Simulation summary

Crystal & Symmetry & Theory & Rb3YI6–K3YI6 mixing energy (R-3 endmembers as reference) [meV/atom] \\
\hline
rhombohedral KRb2YI6 & No. 148 & TPSSh & -1.748 \\